Calculated properties

quartz (silicon(IV) oxide) (No. 154), Hf–S defect pair (Hf_Si–S_O), charge +3, spin 1/2, about C1 symmetry, nucleus: Hf with 6 O at 1.89 to 2.56 Å, part of the defect, 3.84 Å from the atom with the most spin by r2SCAN on HSE06 geometries (remark: the isotropic part lacks core polarization) => isotropic component of the ¹⁷⁷Hf hyperfine tensor -1.04 MHz, ¹⁷⁷Hf anisotropic hyperfine parameter b (A∥ = a + 2b) 0.20 MHz
reaction MoO(PhMe)* → MoO* + PhMe* on Mo(110) by harmonic transition-state theory on RPBE//rev-vdW-DF2 (remark: an adsorbate's ring lies on the surface, and has nearly left its metal; the saddle has no imaginary mode on a rigid slab) => log₁₀ of the forward rate constant k_f (s⁻¹) at 200 °C 4.0, log₁₀ of the forward rate constant k_f (s⁻¹) at 300 °C 5.6, log₁₀ of the forward rate constant k_f (s⁻¹) at 400 °C 6.7
Si2H6 on bare h-La2O3(0001), not dissociated, surface concentration 0.83E14 cm-2 by r2SCAN+rVV10 (remark: at best metastable, as a reacted form is lower in r2SCAN+rVV10; some Bader basins are ill defined) => Bader net charge on the adsorbed molecule or its fragments 0.08 e
decomposition of the PO adsorbate to O and P adatoms on rhodium (100) by optB88-vdW//rev-vdW-DF2 (remark: the same calculation in rev-vdW-DF2 missed its lab check) => E_a from the adsorbed reactant 1.53 eV
gaseous TeF4, name: tellurium tetrafluoride by binary-encounter-Bethe (BEB) theory on G0W0 levels//ωB97X-D3(BJ) (remark: not checked against measurements) => total EI cross section (15 eV) 0.105 Å², total EI cross section (20 eV) 1.29 Å², total EI cross section (30 eV) 3.89 Å², total EI cross section (50 eV) 6.68 Å², total EI cross section (70 eV) 7.84 Å², total EI cross section (100 eV) 8.34 Å²
unsupported (-111) nanosheet comprising 6 cationic layers of m-Hf0.5Zr0.5O2 (P21/c), planes alternating Hf and Zr, unpassivated, 2 Nd substituting Hf plus 1 O vacancy per 44 Å² surface cell, dopants mid-film by PBEsol on r2SCAN+rVV10 geometries (remark: not checked against measurements) => Nd doping energy relative to hexagonal Nd2O3 as reactant and monoclinic HfO2 as product 0.781 eV per Nd, absolute difference in vacuum-level step between the doped and undoped films 0.32 eV
polar orthorhombic (Pca21) Hf0.5Zr0.5O2 with Sc on 3.12% of the cation sites and H on 1.56% of the anion sites, stress-free, one quasi-random Zr16Hf15ScO63H cell, single domain, axis 1 the long one and 3 along the polarization as counted from fluorite by r²SCAN (remark: not checked against measurements) => e33 piezoelectric coefficient -1.28 C m⁻², e31 piezoelectric coefficient -1.79 C m⁻², e32 piezoelectric coefficient -1.62 C m⁻², e15 piezoelectric coefficient -0.29 C m⁻², e24 piezoelectric coefficient 0.64 C m⁻²
amorphous ternary oxide containing indium and gallium in a mole ratio of 1 to 5, O atom (bonded to 3 Ga; 2.76 Å from the defect) at an O vacancy holding one H (charge +1; as H on metal; the missing O was bonded to 3 Ga; nearest metals Ga at 2.0 Å, Ga at 2.1 Å, Ga at 2.2 Å, In at 3.5 Å and In at 3.7 Å) by r²SCAN (remark: not checked against measurements; a learned potential made the glass; without the cell's charged background, about 0.2 eV higher per unit of positive charge; with the core hole its sign may differ) => O 1s binding energy shift in the initial-state approximation, relative to the O mean in the pristine film -0.56 eV, initial-state chemical shift of the O 1s XPS binding energy from the same atom's defect-free value -0.01 eV